{"compound": "Pd4Al3Ge", "space_group": "R3", "method": "DFT (r2SCAN)", "magnetic moment [μB per atom]": 0.0}
{"compound": "Mg2NbN3", "space_group": "C2/c", "method": "DFT (r2SCAN)", "magnetic moment [μB per atom]": 0.0}